Simulation summary

At the r²SCAN level, a self-supporting film (orientation (110), thickness 1.09 nm) of Ir (Fm-3m, no. 225) (8 atomic planes, ordered array of 9.5 H adatoms per nm² on the upper surface) shows a z(H) − z(highest film atom) of 1.15 angstrom and a smallest H adatom–Ir nearest-neighbour separation of 1.79 angstrom.
According to transition-state theory on HSE06-D3(BJ)//r2SCAN+rVV10, the reaction Ru(tmm)(CO)3 → Ru(tmm)(CO)2* + CO (Ru(tmm)(CO)3 = tricarbonyl(trimethylenemethane)ruthenium) at a full inhibitor layer of acetic acid (bound by AcOH + OH* → C2H3O2* + H2O; 3.9 per nm²), less one molecule per cell, on amorphous Ta2O5 with 4.7 OH/nm² (1.27 nm² supercell, gas pressure 10 Pa) (remark: not checked against measurements; from a constrained structure, not a true saddle; one patch of a glass that a learned potential made; the slab has a lower form; with estimated vibrations) has a log10(k/s⁻¹) from the adsorbed state at 250 °C of -6.5.